Calculated properties

At the LAK on r²SCAN geometries level, an O atom (bonded to 1 Ga and 2 Zn at 1.82 to 1.94 Å) in low-density non-crystalline InGaZnO₄ (mass density 4.75 g/cm³) (pristine, quenched model 8) (remark: such values missed their lab check; a learned potential made the glass) shows a ¹⁷O quadrupolar coupling constant C_Q of 3.54 MHz.